SrPtSi (P6̄m2) by r2SCAN, with independent particles -> Im(ñ) of the film at 365 nm 1.51, refractive index n of the film at 365 nm 1.56
indium metaphosphate (Cc) by r2SCAN -> theoretical density 3.37 g/cm^3, ΔE vs. competing phases -69 meV atom⁻¹, cohesive energy 5.20 eV per atom; vs lab value: density = 3.44 g/cm³ (monoclinic, calculated from lattice parameters)
Ag₂BeSiTe₄ (I4̄) by HSE06 -> lattice thermal conductivity along the most conductive direction at room temperature from the Boltzmann transport equation with HSE06 1.95 W m-1 K-1, increase in lattice thermal conductivity on isotopic purification at room temperature (HSE06) 0.74 %
sulvanite-type copper tantalum telluride by r2SCAN+rVV10 -> maximum electromechanical coupling coefficient k_t² 0.2 %, maximum longitudinal piezoelectric coefficient d33 2.1 pC/N, e33,max 0.11 C m⁻², highest e31,f of a substrate-clamped film 0.10 C m⁻², g33,max 26.3 mV m/N, highest thin-film figure of merit for energy harvesting (e31,f²/ε) 0.1 GPa
SrNiGe₂ (Cmcm) by r2SCAN -> rms electron velocity at the Fermi level 5.41 10⁵ m/s, plasma frequency along the a axis 4.63 eV, b-axis plasma energy ħω_p 3.16 eV, plasma frequency for light polarized along c 5.40 eV
RbCu₂TaTe₄ (Ama2), temperature: 300 by Boltzmann equation in PET-MAD, on a structure that the potential relaxed and DFT didn't -> relative coherence contribution to the lattice thermal conductivity at room temperature (BTE, machine-learned potential) 20.00 %, relative weight of the four-phonon channel in the scattering of phonons that carry heat, from MLIP-based Boltzmann transport at room temperature 17.8 %, Λ at κ_cum/κL = 0.5 (MLP-based phonon BTE, 300 K) 7.8 nm, κph(300 K) along a from Boltzmann transport with a machine-learned force field 0.30 W m-1 K-1, κph,b (300 K, MLIP + BTE) 0.22 W m-1 K-1, c-axis lattice thermal conductivity at room temperature from the Boltzmann transport equation with a machine-learned potential 0.58 W m-1 K-1
BeCdSn₂P₄ (I4̄) by a thermal average over PBEsol's bands (fitted to HSE06's, with spin-orbit coupling) -> HSE06 hole conductivity mass m*_cond 0.429 m_0
Hf₅Sn₃C (P6₃/mcm), (112̄2) slab by r2SCAN -> surface energy σ 1.64 J m⁻²